{"compound": "β-Si3N4(0001) with 6.0 NH2 and 6.0 NH per nm²", "system": "band of the N-H stretch of hydrogen-bonded NH2 bonded to Si (the higher in wavenumber of 2 such; one mode per cell) at the reacting site before the step N-Hf(NH2)(NMe2)2* + NH3 → N-Hf(NH2)2(NMe2)* + HNMe2 (earlier: Hf(NMe2)4 binds at N-H and loses NMe2 as HNMe2, then NH3 replaces the grafted group's NMe2 with NH2, releasing HNMe2), 1.5 nm² cell", "method": "rev-vdW-DF2", "remark": "not checked against measurements", "infrared intensity per cell for polarization perpendicular to the surface [km/mol]": 10}
{"compound": "α-cristobalite SiO2(101) surface with 4.9 single silanol groups per nm²", "system": "band of the symmetric Si-C stretch of CH3 bonded to Si (mixed with the symmetric Si-O stretch of O bonded to two Si; motion of the slab's own bonds; one mode per cell) at the reacting site after the step O-H* + SiMe3Cl → O-SiMe2Cl* + CH4, 1.6 nm² cell", "method": "DFT (PBEsol)", "remark": "not checked against measurements; the product may have lower forms; less sure, as it couples to atoms that were held; rough, from few k-points", "infrared band strength per cell, summed over the two in-plane axes [km/mol]": 23}